First-principles data

Au2Pd7Ta3 (I4/mmm), (001) face by r2SCAN -> surface energy 1.89 J/m2
KNbNd2O6 (P21/c), (112) face by r2SCAN -> surface energy 0.95 J/m2
Cu7Al (Fm-3m), (111) surface by r2SCAN -> surface energy 1.54 J/m2
BPt2Y (P6222), (11-23) face by r2SCAN -> surface energy 1.95 J/m2
Mn5Si3-type Si3Zr5 (P63/mcm), (0001) face by r2SCAN+rVV10 -> surface energy 2.09 J/m2
CaO12Pd3V4 (Im-3), (310) face by r2SCAN -> surface energy 0.84 J/m2
Dy5Zn3 (I4/mcm), (111) face by r2SCAN -> surface energy 1.23 J/m2
Mg2Sc2Y (I4/mmm), (105) face by PBEsol -> surface energy 1.09 J/m2
Sc6SeTe2 (C2/m), (100) face by r2SCAN+rVV10 -> surface energy 1.12 J/m2
GeNb6Sb (Pm-3), (111) face by r2SCAN -> surface energy 2.02 J/m2
AlLa2N3 (C2/c), (010) face by r2SCAN -> surface energy 1.04 J/m2
CuGa3Zr2 (Cm), (001) face by r2SCAN+rVV10 -> surface energy 1.88 J/m2
Pb3Th5 (P63/mcm), (11-22) face by r2SCAN -> surface energy 1.09 J/m2
AlC2Zr3 MAX phase, (0001) face by r2SCAN -> surface energy 1.91 J/m2
AuIn2PSe2 (I-4m2), (001) surface by r2SCAN+rVV10 -> surface energy 0.30 J/m2
N2Ti4Zn (Cmcm), (011) face by r2SCAN -> surface energy 2.23 J/m2
CsLiO4Zn3 (Cm), (010) face by r2SCAN -> surface energy 0.83 J/m2
Lu2Rh9B6 (P6/mmm), (10-10) surface by r2SCAN -> surface energy 1.99 J/m2
BeMgSe2 (Pna21), (010) face by r2SCAN -> surface energy 0.44 J/m2
defect chalcopyrite ZnGa2S4 (I-4), (102) surface by r2SCAN -> surface energy 0.66 J/m2
AsTe16Se7O56 (Cm), (22-1) surface by r2SCAN+rVV10 -> surface energy 0.47 J/m2
C2TiV2 (Immm), (001) face by PBEsol -> surface energy 3.17 J/m2
Zn18NbW17N36 (P-6m2), (10-11) surface by r2SCAN -> surface energy 2.11 J/m2
AgCd2GaSe4 (I-42m), (101) face by r2SCAN+rVV10 -> surface energy 0.52 J/m2